Calculated properties

crystal & system & method & Ge-O Wiberg bond order (bond to the leaving group) & intrinsic atomic orbital charge on the central Ge [e] & intrinsic atomic orbital charge on the leaving O [e] & Ge-F Wiberg bond order (new bond) \\
\hline
the intermediate in the aqueous cleavage of the Ge-O bond of Ge(OH)3-OH by HF with H3O⁺ & 3 further explicit waters, etchant at 1 mol/L, its parts already together, associative path; at this point: adduct & ωB97M-V/SMD//B3LYP-D4 & 0.41 & 1.79 & -0.69 & 0.51 \\